Calculated properties

r²SCAN+DMFT at 600 K with a fixed double counting predicts that cobalt zinc silicide (Co4ZnSi3) (space group R3) has a magnetic ions' share of the states at the poorer edge of the gap by DMFT, taken as 0 if there is no gap or a wide band sets it of 0.00 % and a mean lasting moment of the Co atoms by DMFT of 0.21 μB.